UCrLiSe4 (space group Imma, #74)
functional: DFT (r2SCAN)
nearest neighbours (Li–Se): 2.53 Å
nearest neighbours (Cr–Se): 2.59 Å
nearest neighbours (U–Se): 2.81 Å

Mg3AsN (space group P4/mbm, #127)
functional: DFT (r2SCAN)
nearest neighbours (Mg–N): 2.11 Å
nearest neighbours (Mg–As): 2.85 Å

PdMnSr2O6 (space group R-3m, #166)
functional: r²SCAN+U
nearest neighbours (Mn–O): 1.88 Å
nearest neighbours (Pd–O): 1.98 Å
nearest neighbours (Sr–O): 2.71 Å

Sr2Au3Zn5 (space group P-4m2)
functional: DFT (r2SCAN)
nearest neighbours (Zn–Zn): 2.57 Å
nearest neighbours (Au–Zn): 2.58 Å
nearest neighbours (Au–Au): 2.77 Å
nearest neighbours (Sr–Au): 3.22 Å

AgCa (space group Pnma, #62)
functional: DFT (r2SCAN)
nearest neighbours (Ag–Ag): 2.85 Å
nearest neighbours (Ca–Ag): 3.16 Å

Sn2NiBa (space group Cmmm, #65)
functional: DFT (r2SCAN)
nearest neighbours (Ni–Ni): 2.47 Å
nearest neighbours (Ni–Sn): 2.58 Å
nearest neighbours (Ba–Sn): 3.54 Å

Li7N2H (space group R-3m, #166)
functional: DFT (r2SCAN)
nearest neighbours (Li–N): 1.89 Å
nearest neighbours (Li–H): 2.31 Å

Rb2NaTmCl6 (space group Fm-3m)
functional: r²SCAN+rVV10
nearest neighbours (Tm–Cl): 2.57 Å
nearest neighbours (Na–Cl): 2.66 Å
nearest neighbours (Rb–Cl): 3.70 Å

MgFeGeO4 (space group Imma)
functional: r²SCAN+U
nearest neighbours (Ge–O): 1.78 Å
nearest neighbours (Mg–O): 2.08 Å
nearest neighbours (Fe–O): 2.12 Å

RbCs2H3 (space group P-3m1, #164)
functional: r²SCAN+rVV10
nearest neighbours (Rb–H): 3.00 Å
nearest neighbours (Cs–H): 3.12 Å

IrRh3Ba2Sb4 (space group P-4m2, #115)
functional: DFT (r2SCAN)
nearest neighbours (Rh–Sb): 2.66 Å
nearest neighbours (Ir–Sb): 2.69 Å
nearest neighbours (Ba–Sb): 3.54 Å

Mn8Zr3Si (space group Cm, #8)
functional: DFT (r2SCAN)
nearest neighbours (Mn–Mn): 2.47 Å
nearest neighbours (Mn–Si): 2.84 Å
nearest neighbours (Zr–Mn): 2.86 Å